Calculated properties

formula; space group; case; method; result
InSnBr3; R3c; -; r2SCAN+rVV10; "crystallographic density Dx 4.65 g/cm³; decomposition energy ΔEd (compound minus competing phases) 49 meV atom⁻¹; atomization energy per atom 2.87 eV atom⁻¹"
K2NiP2; Cmcm; -; r2SCAN meta-GGA; "shear elastic modulus 16 GPa; Young's modulus 40 GPa"
CoNbO₄; C2/m; (001) face; r2SCAN meta-GGA; "energy of adsorption of H₂O at a metal or metalloid ion site -1.15 eV; energy of adsorption of NH₃ at a metal or metalloid ion site -1.54 eV; relative energy of adsorption ΔEad(H₂O) − ΔEad(NH₃) at a surface metal or metalloid ion 0.39 eV"
Li₃DyPd₈Sn₄; P4/mmm; -; r2SCAN meta-GGA; bulk elastic modulus 118 GPa